Computed values

hexagonal Hf3Ti3Ge2Si(10-10) (P-62m, No. 189), film thickness 12.1 Å
functional: DFT (PBEsol)
theoretical band gap: 0.0 eV

Mg2Sc3Hf (P4/mmm)
functional: r2SCAN+SOC
theoretical band gap: 0.0 eV